Calculated properties

r²SCAN gives the (100) surface plane of HfO4Si [P4/nbm, tetragonal] (10.1 Å film) a computed smallest direct gap of 4.521 eV.
GGA-PBE gives MoTaW [Fmm2, orthorhombic] a volume of 16.6 Å3/atom.